Simulation summary

wurtzite GaN with 8.33% B on the cation sublattice, (0001)-oriented film at +1% biaxial strain, single Ga$_{44}$B$_{4}$N$_{48}$ special quasirandom structure
functional: r2SCAN+rVV10
remark: not checked against measurements
electromechanical coupling kt²: 1.5 %

wurtzite Al$_{0.75}$Sc$_{0.25}$N with 16.7% La on the cation sublattice, (0001)-oriented film at +3% biaxial strain, single Al$_{28}$Sc$_{12}$La$_{8}$N$_{48}$ special quasirandom structure
functional: r2SCAN+rVV10
remark: this method missed its lab check
electromechanical coupling kt²: 19.9 %

wurtzite Al$_{0.75}$Sc$_{0.25}$N with 16.7% Y on the cation sublattice, (0001)-oriented film at +3% biaxial strain, single Al$_{28}$Sc$_{12}$Y$_{8}$N$_{48}$ special quasirandom structure
functional: DFT-PBEsol
remark: the same calculation in r2SCAN+rVV10 missed its lab check
electromechanical coupling kt²: 41.2 %

wurtzite Al$_{0.67}$Sc$_{0.33}$N alloyed with Zn at 8.33% of the metal sites and O at 8.33% of the non-metal sites, cell and ions relaxed to zero stress, single Al$_{28}$Sc$_{16}$Zn$_{4}$N$_{44}$O$_{4}$ SQS cell
functional: DFT (r2SCAN)
remark: the same calculation in r2SCAN+rVV10 missed its lab check
electromechanical coupling kt²: 23.8 %

wz-AlN:Mg,Ti with 25% Mg and 25% Ti as percentages of all cation sites, cell and ions relaxed to zero stress, single Al$_{24}$Mg$_{12}$Ti$_{12}$N$_{48}$ SQS cell
functional: hybrid DFT (HSE06)
remark: the same calculation in r2SCAN+rVV10 missed its lab check
electromechanical coupling kt²: 14.9 %

wz-AlN:Mg,Ge with 12.5% Mg and 12.5% Ge as percentages of all cation sites, cell and ions relaxed to zero stress, single Al$_{36}$Mg$_{6}$Ge$_{6}$N$_{48}$ SQS cell
functional: DFT-PBEsol
remark: the same calculation in r2SCAN+rVV10 missed its lab check
electromechanical coupling kt²: 6.9 %

wurtzite GaN with 41.7% Sc on the cation sublattice, (0001)-oriented film at +1% biaxial strain, single Ga$_{28}$Sc$_{20}$N$_{48}$ special quasirandom structure
functional: r2SCAN+rVV10
remark: not checked against measurements
electromechanical coupling kt²: 20.6 %

wurtzite GaN with 50% Er on the cation sublattice, cell and ions relaxed to zero stress, single Ga$_{24}$Er$_{24}$N$_{48}$ SQS cell
functional: DFT (LDA)
remark: not checked against measurements
electromechanical coupling kt²: 20.9 %

wurtzite Al$_{0.75}$Sc$_{0.25}$N with 8.33% La on the cation sublattice, (0001)-oriented film at +1% biaxial strain, single Al$_{32}$Sc$_{12}$La$_{4}$N$_{48}$ special quasirandom structure
functional: r2SCAN+rVV10
remark: this method missed its lab check
electromechanical coupling kt²: 17.3 %

wurtzite Al$_{0.75}$Sc$_{0.25}$N alloyed with Mg at 2.08% of the metal sites and O at 2.08% of the non-metal sites, cell and ions relaxed to zero stress, single Al$_{35}$Sc$_{12}$MgN$_{47}$O SQS cell
functional: hybrid DFT (HSE06)
remark: the same calculation in r2SCAN+rVV10 missed its lab check
electromechanical coupling kt²: 17.5 %

wz-AlN:Mg,Ti with 8.33% Mg and 8.33% Ti as percentages of all cation sites, (0001)-oriented film at -3% biaxial strain, single Al$_{40}$Mg$_{4}$Ti$_{4}$N$_{48}$ special quasirandom structure
functional: DFT (r2SCAN)
remark: the same calculation in r2SCAN+rVV10 missed its lab check
electromechanical coupling kt²: 3.5 %

wurtzite Al$_{0.75}$Sc$_{0.25}$N with silicon substituted on 6.25% of cation sites and a compensating cation-vacancy concentration of 2.08% of cation sites, (0001)-oriented film at -3% biaxial strain, single Al$_{32}$Sc$_{12}$Si$_{3}$N$_{48}$ special quasirandom structure
functional: DFT (r2SCAN)
remark: the same calculation in r2SCAN+rVV10 missed its lab check
electromechanical coupling kt²: 5.5 %

wz-AlN:Ca,Si with 16.7% Ca and 16.7% Si as percentages of all cation sites, (0001)-oriented film at +1% biaxial strain, single Al$_{32}$Ca$_{8}$Si$_{8}$N$_{48}$ special quasirandom structure
functional: DFT (LDA)
remark: the same calculation in r2SCAN+rVV10 missed its lab check
electromechanical coupling kt²: 7.9 %

wurtzite GaN with 16.7% Gd on the cation sublattice, (0001)-oriented film at -3% biaxial strain, single Ga$_{40}$Gd$_{8}$N$_{48}$ special quasirandom structure
functional: DFT (LDA)
remark: not checked against measurements
electromechanical coupling kt²: 0.9 %

wurtzite GaN with B on 4.17% of the cation sites, (0001) film at -3% biaxial strain, one quasi-random Ga46B2N48 cell
functional: DFT (r2SCAN)
remark: not checked against measurements
electromechanical coupling kt²: 0.2 %

wurtzite AlN with 33.3% Gd on the cation sublattice, (0001)-oriented film at +3% biaxial strain, single Al$_{32}$Gd$_{16}$N$_{48}$ special quasirandom structure
functional: DFT (r2SCAN)
remark: the same calculation in r2SCAN+rVV10 missed its lab check
electromechanical coupling kt²: 15.0 %